Computed values

## O-deficient site (V_O) with 2 F added, close to the a-Al2O3/a-SiO2 interface, z = 0.6 Å into amorphous Al2O3, with z = 0 at interface 1
HSE06 hybrid DFT results
remark: one site in one model; a lower structure may be missing; not checked against measurements
binding energy relative to 2 separated F interstitials 4.7 Å deep in amorphous SiO2 (positive for binding), with the Fermi level at the a-Al2O3 VBM: 6.01 eV